First-principles data

Within r2SCAN, F at the Σ3 (111)[1-10] symmetric tilt grain boundary in fcc Al (one solute atom per 0.83 nm²) (remark: this method missed its lab check) is found to have a segregation energy from its most stable form, off the lattice sites beside an empty Al site, in bulk Al (negative if bound) (most stable site) of -0.03 eV.